Computed values

compound & symmetry & system & method & nitrogen-14 hyperfine interaction tensor eigenvalue closest to zero [MHz] & intermediate-magnitude principal value of the ¹⁴N hyperfine tensor [MHz] & principal ¹⁴N hyperfine coupling constant of largest magnitude [MHz] & core-polarization contribution to the ¹⁴N isotropic hyperfine coupling constant [MHz] \\
\hline
AlN & - & N-site S neighboring Al-site Zn, charge +1, spin 1/2, about Cs symmetry, nucleus: N with 4 Al at 1.89 to 1.90 Å, 2.91 Å from the atom with the most spin, mean of 2 alike & HSE06 hybrid DFT & -0.22 & -0.26 & 8.70 & -2.87 \\
wurtzite GaN & P63mc & Al on Ga's site next to Mn on Ga's site, charge -1, spin 5/2, about C1 symmetry, nucleus: N with 3 Ga at 1.90 to 1.91 Å and 1 Mn at 2.08 Å, 2.08 Å from the atom with the most spin & HSE06 hybrid DFT & 0.93 & 0.95 & 1.89 & -0.26 \\